First-principles data

Task: estimate the hybrid DFT (HSE06) result for CsRbMg2P2 in P4/nmm, No. 129.
Answer: theoretical VBM–CBM gap 2.14 eV